Simulation summary

r²SCAN run on Pd₂BiTe (P-6m2), uniaxial strain ∥ [1-100]: -2.4% finished: volume per atom = 22.1 Å³ per atom
GGA-PBEsol run on Cu₄PtNi (Pm) finished: volume per atom = 11.9 Å³ per atom